Computed values

A neutral Li interstitial defect in Ta2Pt2Se5Te3 (P3m1, no. 156) (36-atom supercell, elemental reference states) was studied in SOGGA (remark: doubtful: it includes the strain energy of another functional's geometry), where its E_form equals -1.28 eV.
the (10-10) MgZn2-type BaMg2 surface (d_slab = 11.3 Å) was studied in PBEsol, where its surface energy equals 0.52 J m⁻².
A neutral O vacancy (site 1 of 3) in BaSrAl4O8 (Imm2) (28-atom cell) was studied in PBEsol, where its average outward breathing displacement of the defect's nearest neighbours equals -0.129 angstrom and its maximum host-atom displacement equals 0.225 angstrom.
Within r2SCAN+D3(BJ), Ti2SnPtSe8 (C2/m) is found to have a formation energy per atom of -0.81 eV atom⁻¹.
Within HSE12s, As substituting for Ge in Ca3ZnAl3Ge2 (P31m) (1 in 6) is found to have an electronic density of states near the Fermi level (within about 0.4 eV) of 0.283 states/eV per atom.
Zn2Si (Fm-3m, no. 225) was studied in TM, where its calculated band-gap energy equals 0.00 eV.
Mn3Pd4Zn (I4/mmm) was studied in r2SCAN+rVV10, where its electronic density of states near the Fermi level (within about 0.4 eV) equals 0.290 states/eV per atom and its largest atomic spin magnetic moment equals 4.240 μ_B.
Co2Pt3Ni (P4/mmm, no. 123) was studied in EAM (force field), where its polycrystalline shear modulus in the Voigt-Reuss-Hill approximation equals 62.96 GPa, its VRH Young's modulus equals 172.9 GPa, its C11 equals 330.3 GPa, its C12 equals 161.4 GPa, its C13 equals 205.2 GPa and its C33 equals 252.0 GPa.
Within PBEsol, a Mo-for-Cr substitution in CrPt5 (Amm2, no. 38) (substituted fraction x = 1/6) is found to have a ΔE_sub of -0.73 eV.
CsICl6 (R-3m, no. 166) was studied in LDA, where its lowest ω_opt(Γ) (< 0 if imaginary) equals -38.07 1/cm.
Ti5CrSi2 (P-4m2, no. 115) was studied in r²SCAN, where its electronic density of states near the Fermi level (within about 0.4 eV) equals 1.332 states/eV per atom and its enthalpy of mixing ΔH_mix from the Pm-3n end members Ti3Si and Cr3Si equals 42.10 meV atom⁻¹.
Within r²SCAN, Au substituting for Zn in MoZn6 (Fm-3m) (1 in 24) is found to have an electronic density of states near the Fermi level (within about 0.4 eV) of 0.558 states/eV per atom.
A Re-for-Ge substitution in chalcopyrite CdGeAs2 (I-42d, no. 122) (substituted fraction x = 1/8) was studied in PBEsol (remark: doubtful), where its M_tot per cell equals 0.124 μ_B and its largest atomic spin magnetic moment equals 0.046 μ_B.
Within PBEsol, CePdSb (P63/mmc, no. 194) is found to have a K_0 of 85 GPa.
Within HSE12s, a neutral Sc-site vacancy (4-fold site) in Sc4SbS2 (P21/m, no. 11) (28-site supercell) is found to have an electronic density of states near the Fermi level (within about 0.4 eV) of 0.428 states/eV per atom.
Within r2SCAN+SOC, the (100) In2AsSb surface (C2/m, no. 12) (d_slab = 13.5 Å) (remark: doubtful: it includes the strain energy of another functional's geometry) is found to have a surface energy of 0.61 J m⁻².
Within SG4, the (100) Ca2Zr3O8 surface (C2/m, no. 12) (d_slab = 10.5 Å) is found to have a conduction band minimum below the vacuum level of 0.73 eV.
The (010) surface of TaWSi (Ima2) (6.0 Å film) was studied in r²SCAN, where its electronic density of states near the Fermi level (within about 0.2 eV) equals 0.841 states/eV per atom.
the (110) K2OsBr6 surface (C2/m, no. 12) (d_slab = 11.7 Å) was studied in mBEEF, where its conduction band minimum below the vacuum level equals 5.47 eV.
Within r2SCAN+rVV10, CaV2B6 (Immm, no. 71) is found to have an electronic density of states near the Fermi level (within about 0.4 eV) of 0.289 states/eV per atom.
the (10-10) NbAu2 surface (P6/mmm, no. 191) (d_slab = 8.0 Å) was studied in PBEsol, where its WF equals 5.34 eV.
the (101) K2MnCl4Br2 surface (I4/mmm, no. 139) (d_slab = 5.7 Å) was studied in PBEsol+U+SOC, where its largest atomic spin magnetic moment equals 3.571 μ_B and its largest absolute orbital contribution to an atom's magnetic moment equals 0.017 μ_B.
ScNiLiAl (Imm2, no. 44) was studied in vdW-DF2, where its mean atomic volume equals 15.3 Å³ per atom.
Within r2SCAN+SOC, Sc5Se4S (I4/m) is found to have a formation energy per atom of -1.89 eV atom⁻¹.
Within r²SCAN, Nb2Pd4InGa (Pmmm, no. 47) is found to have an electronic density of states near the Fermi level (within about 0.4 eV) of 0.622 states/eV per atom.
Within HSE03, the (110) Hf3Zr6N surface (Cmc21, no. 36) (d_slab = 8.3 Å) (remark: doubtful: it includes the strain energy of another functional's geometry) is found to have a surface energy of 1.88 J m⁻².
Within PBEsol, NiGaSn2O6 (R3, no. 146) is found to have a magnetization M of 0.15 μ_B/atom.
Within HSE06, the (111) surface of ZrCd3 (Pm-3m) (10.0 Å film) is found to have a calculated band-gap energy of 0.00 eV.
Within PBEsol+D3, a La-for-Ba substitution in BaI2O6 (C2/c, no. 15) (substituted fraction x = 1/4) (remark: doubtful: it includes the strain energy of another functional's geometry) is found to have a ΔE_sub of -0.71 eV.
Within GFN1-xTB (tight binding), SnSi5C2 (Pmm2, no. 25) (remark: doubtful: it relaxed to a cell whose proportions differ from the given one's by over 8%) is found to have a calculated band-gap energy of 0.00 eV.
Within LDA, the (10-10) MnCoGe surface (P63/mmc, no. 194) (d_slab = 3.5 Å) is found to have a magnetization M of 1.30 μ_B/atom.
Cs2LiTlCl6 (Fm-3m, no. 225) was studied in LDA, where its calculated largest gap near E_F equals 3.053 eV and its calculated HOMO-LUMO energy gap ΔE_HL equals 1.466 eV.